{"formula": "HgSc2Zr", "sg": "P4/mmm", "xc": "r2SCAN meta-GGA", "electronic DOS in a window of about ±0.2 eV centered on the Fermi energy [states/eV per atom]": 0.920, "average vF [10⁵ m/s]": 2.660}
{"formula": "CrPd9Ag2", "sg": "P4/mmm", "case": "AFM, alternating (001) planes", "xc": "r2SCAN meta-GGA", "electronic DOS in a window of about ±0.4 eV centered on the Fermi energy [states/eV per atom]": 1.059, "maximum atom-resolved spin moment [μB]": 3.386, "energy relative to the FM-initialized state [meV per Cr atom]": 22.01}
{"formula": "M-type lutetium orthotantalate", "sg": "C2/c", "xc": "HSEsol", "calculated lowest direct band-gap energy E_dir [eV]": 5.724}
{"formula": "Ti2PdNiSi4", "sg": "Pm", "xc": "PET-OMat-S (machine-learned potential)", "remark": "without LO-TO splitting", "highest phonon wavenumber at q = 0 (without LO–TO splitting) [cm⁻¹]": 394}